a-InGaZnO$_{4}$ (cooling rate 270 K/ps), In atom (bonded to 6 O; 3.95 Å from the defect) at interstitial H (charge -1; as a hydroxyl; nearest metals Ga at 2.5 Å, Ga at 2.6 Å, Zn at 2.6 Å, In at 2.7 Å and Ga at 2.8 Å); r2SCAN (remark: such values missed their lab check, which had only other elements; a learned potential made the glass; it may ionize in a larger cell; metals trap two of the electrons, and in HSE06 such forms are almost never as stable as charge +1; includes a lasting rearrangement of the glass); quadrupole coupling C_Q of ¹¹⁵In 184 MHz; field-gradient asymmetry η 0.20